Simulation summary

sodium chromium rhodium oxide (NaCr2RhO8) (C2/m, No. 12) by DFT (r2SCAN) -> electric field gradient V_zz at Na -0.77 ×10²¹ V/m², η_Q(Na) 0.78, unsigned quadrupole coupling constant (QCC) of Na 1.93 MHz, frequency of the uppermost Na NQR line 1.06 MHz, electric field gradient V_zz at Cr 2.24 ×10²¹ V/m², η_Q(Cr) 0.51
ZrRhPtIn (F-43m) by DFT (r2SCAN) -> d_NN(Rh–In) 2.83 angstrom, d_NN(Zr–Pt) 2.83 angstrom, d_NN(Zr–Rh) 2.83 angstrom
Rb2Ag2TiSe4 (C222) by r2SCAN+rVV10 shifted to the HSE06 gap -> calculated absorption onset energy minus bandgap 0.51 eV, optical absorption edge at 10 μm⁻¹ (direct transitions only) 2.98 eV, optical absorption coefficient for vertical transitions at a wavelength of 589 nm 0.00 per μm, photovoltaic efficiency limit of a 0.5 μm film from direct optical transitions 9.0 %
MgTeCl6 (C2/m, No. 12) by r2SCAN+rVV10 -> electron effective mass along [101] 0.40 mₑ, electron effective mass along [10−1] 2.3 mₑ, conduction-band effective mass along b 6.8 mₑ
K2CeScTe4 (P2/m) by r2SCAN+rVV10 -> electron effective mass m_n* (density of states) 1.4 mₑ, effective density of states in the conduction band at room temperature 4.1e+19 cm^-3, gap to the next-higher conduction band in the same spin channel 0.05 eV, valence-band density-of-states effective mass 26 mₑ, effective density of states in the valence band at room temperature 3.2e+21 cm^-3, spacing between the uppermost valence band and the next one of like spin 0.71 eV
nickel germanide (Ni7Ge8) (P2/m, No. 10) by DFT (r2SCAN) -> elastic stiffness C44 75.0 GPa, elastic stiffness C55 57.8 GPa, elastic stiffness C66 77.1 GPa, elastic stiffness C15 11.9 GPa, elastic stiffness C25 -8.1 GPa, elastic stiffness C35 25.1 GPa
RuSi4P4 (P1, No. 1) by DFT (r2SCAN) -> elastic stiffness C24 31.7 GPa, elastic stiffness C25 -17.6 GPa, elastic stiffness C26 -13.8 GPa, elastic stiffness C34 -13.6 GPa, elastic stiffness C35 18.3 GPa, elastic stiffness C36 6.3 GPa
cesium silver technetium chloride (CsAgTcCl6) (P-31c, No. 163) by r2SCAN+rVV10 -> electron effective mass in the ab plane 7.5 mₑ
CmOCl (P4/nmm, No. 129) by DFT (r2SCAN) -> net magnetisation 0.00 μB per formula unit
intermetallic MgRuRh6 (P4/mmm, No. 123), recoil-free γ-ray resonance absorption by ruthenium-99 by DFT (r2SCAN) -> Ru isomer shift relative to Ru metal -0.08 mm/s, quadrupole coupling eQV_zz at the Ru site -0.03 mm/s, electric field gradient V_zz at Ru -0.38 ×10²¹ V/m², η_Q(Ru) 0.00
Na2Mn2Cl3F3 (R32, No. 155) by r2SCAN+U -> magnetization M 0.00 μB/atom
calcium yttrium copper telluride (CaYCuTe3) (Cmcm, No. 63) by r2SCAN+rVV10 shifted to the HSE06 gap -> real part of the refractive index for E ∥ a at 589 nm 3.32, refractive index n along [010] at λ = 589 nm 3.40, n_c(589 nm) 3.41